crystal & space group & theory & remark & heat of formation [eV atom⁻¹] \\
\hline
hexagonal LaInO$_{3}$ & P6$_{3}$/mmc, hexagonal & SevenNet-0 (machine-learned potential) & - & -2.57 \\
tetragonal TiCu$_{2}$Sb & P4/mmm, tetragonal & PET-OMAD-S (machine-learned potential) & - & -0.19 \\
ordered In$_{0.5}$Ga$_{0.5}$Al$_{2}$N$_{2}$P & Cm & MS1 & doubtful: it includes the strain energy of another functional's geometry & -0.54 \\
rhombohedral Sc$_{2}$Ru$_{3}$Ni & R$\bar{3}$m, rhombohedral & PBEsol & - & -0.40 \\